DFT results

Bi2In2Te3S3 (#6) was studied in SevenNet-l3i5+D3(BJ) (machine-learned potential) (remark: doubtful), where its ΔE_mix vs. R3m BiInS3 and R3m BiInTe3 equals 26.65 meV per atom.